Within r2SCAN-L, TiCoAl5 (space group P4/mmm, tetragonal) is found to have a calculated energy band gap of 0.00 eV.
The (110) surface of Nb3Rh (space group Fm-3m) (4.5 Å film) was studied in BEEF-vdW (remark: doubtful: it includes the strain energy of another functional's geometry), where its E_surf equals 2.19 J/m².